DFT results

## (0001)-oriented β-Si3N4 with 6.0 OH and 6.0 NH surface species per nm², band of the N-H stretch of hydrogen-bonded NH bonded to two Si (9 modes per cell), A_cell = 1.5 nm²
r²SCAN+rVV10 results
remark: such values missed their lab check in r2SCAN+rVV10; rough for a hydrogen-bonded group
0→1 transition wavenumber (Morse oscillator estimate): 3238 cm⁻¹